First-principles data

an O vacancy near the interface of orthorhombic Hf0.5Zr0.5O2(100) on amorphous SiO2, 1.8 Å into the orthorhombic Hf0.5Zr0.5O2 from interface 1, at a site bonded to 2 Hf + 1 Zr by HISS (remark: one site in one model; the same calculation in HSE06 missed its lab check) -> E(0/-2) − E_v, orthorhombic Hf₀.₅Zr₀.₅O₂ 5.91 eV